DFT results

compound, symmetry, case, functional, remark, result
ordered CaAl1.5Ga0.5Se4, Pm, -, DFT (r2SCAN), -, hole effective mass (harmonic mean over directions) 0.635 m_0
NbZrSe4, P2/m, "ε_[001] = -3%, uniaxial", v2-sregTM, -, DOS near EF (about ±0.2 eV) 0.442 states/eV per atom
Pb3Sn2Si3, Amm2, -1.5% equibiaxial strain in (001), hybrid DFT (HSE06), "doubtful: the k-mesh, or the interpolation on it, may be too coarse", DOS near EF (about ±0.2 eV) 0.087 states/eV per atom
Hf2Zr2S5Se3, Pm, -, r2SCAN+D3(BJ), -, electron effective mass 0.49 m_0
CBr4N2S3, Pna21, at 1 GPa, r2SCAN+D3(BJ), -, atomic volume 22.2 Å3/atom
Ga4MoVTa, I-4m2, -, r2SCAN+SOC, -, atomic volume 15.1 Å3/atom
Sc6CrIr5, Immm, -, PET-OMat-S (machine-learned potential), -, incompressibility 140 GPa
Ti2HfN3, P2_1/m, -, DFT (PBEsol), -, calculated E_gap 0.00 eV